DFT results

Task: estimate the HSE06 ΔSCF on r2SCAN+rVV10 geometries result for an N atom (bonded to 3 C, and to Si of the surface) of intact adsorbed NMe3 on dried non-crystalline SiO$_{2}$ with strained, surface-exposed Si and free OH at an areal density of 1.4 nm⁻² (0.69 nm⁻² coverage) (remark: not checked against measurements; one small patch, and a learned potential made the glass; the surface is metastable, as it has a lower form).
Answer: core-level N 1s binding-energy shift (relative to N bonded to 3 C in gaseous NMe3) 2.62 eV

Task: estimate the HSE06 ΔSCF on r2SCAN+rVV10 geometries result for an N atom (in NH; bonded to H, and to N and Si of the surface) of reacted NH (turned into H3N2 (with NH2 from the slab, on Si)) on NH$_{2}$/NH-terminated β-Si$_{3}$N$_{4}$(0001) with 6.0 NH$_{2}$ nm⁻² and 6.0 NH nm⁻² (0.67 nm⁻² coverage) (remark: not checked against measurements; other products may be lower).
Answer: N 1s chemical shift referenced to the nitrogen atom bonded to 3 H in the free NH$_{3}$ molecule -2.79 eV